First-principles data

Task: estimate the r2SCAN result for Sr$_{8}$In$_{2}$Ge (space group C2/m).
Answer: 46 component of the elastic stiffness tensor in Voigt notation 1.9 GPa

Task: estimate the r2SCAN+U result for NiCo(PO4)2 (space group P21/m).
Answer: 11 component of the elastic stiffness tensor in Voigt notation 139 GPa, 12 component of the elastic stiffness tensor in Voigt notation 15.4 GPa, 13 component of the elastic stiffness tensor in Voigt notation 39.1 GPa, 22 component of the elastic stiffness tensor in Voigt notation 200 GPa, 23 component of the elastic stiffness tensor in Voigt notation 11.5 GPa and 33 component of the elastic stiffness tensor in Voigt notation 160 GPa